Simulation summary

| Compound | Symmetry | Theory | Result | lab value |
|---|---|---|---|---|
| AsClF4 | Pmmn | rev-vdW-DF2 | density 2.71 g/cm³; energy relative to the most stable decomposition products 31 meV atom⁻¹ | - |
| V₂TeI₂ | P6₃/mmc | r2SCAN | largest atomic magnetic moment 2.58 μ_B; net magnetization 0.00 T; energy gain of the FM state over the most stable alternative spin configuration -72 meV per magnetic atom | - |
| kawazulite (Bi₂Te₂Se) | - | HSE06 | calculated minimum vertical gap between the valence and conduction bands 0.71 eV | band gap = 0.29 eV (maximum of Bi2Te3-Bi2Se3 alloy series, near this composition) |
| Fe3Sc2Ga3Se12 | P63 | r2SCAN | formation energy from the elements -0.8 eV atom⁻¹ | - |